| Compound | Space group | Case | Method | Remark | Result |
|---|---|---|---|---|---|
| theta-alumina | - | Ga–N defect pair (Ga_Al–N_O), most stable geometry for each charge state | DFT-r2SCAN | the supercell may bias an open shell's anisotropy; not checked against measurements | lowest eigenvalue of the elastic dipole tensor in charge state 0 (positive for lattice expansion) 3.5 eV; intermediate eigenvalue of the elastic dipole tensor in charge state 0 (positive for lattice expansion) 6.8 eV; maximum eigenvalue of the elastic dipole tensor Pij for q = 0 (positive = expansive) 7.0 eV |
| (0001)-oriented wurtzite-phase ZnO, surface-hydroxylated to 5.6 bridging OH groups/nm² | - | Cl atom (bonded to 2 F, and to O of the surface) of intact adsorbed ClF3, adsorbate coverage of 0.92 per nm² | HSE06 ΔSCF on r2SCAN+rVV10 geometries | its lab check passed, but had no case like this; the slab has an unscreened polarization field; partly dissociated, with a bond stretched by over 18%; the slab's own field lowers the top's lines by roughly 0.2 eV against the substrate's; at best metastable, as a reacted form is lower; a bond of the surface opens; less sure, as electrons probably drifted into a level that the hole pulls down | Cl 2p3/2 BE (vs. E_vac of the adsorbate-free surface, one-point calibration to experiment) 207.24 eV |
| Sn on the Ti sublattice at the (113) twin in C54 TiSi2 | - | 1.4 solute atoms nm⁻², cell setting with a shortest and c longest | RPBE | not checked against measurements | E_seg at the most stable site vs. the same site type in bulk TiSi2 (negative if bound) -1.88 eV |
| zinc-blende InP | F-43m | Cd on In's site next to P on In's site, charge +1, Cs symmetry, local vibrational mode: the 6th highest of 9 found about its light atoms, mostly of atoms other than the defect's P, in a phonon gap | DFT-r2SCAN | its lab check passed, but had no case like this; further local modes may be missing | harmonic wavenumber 253 cm^-1 |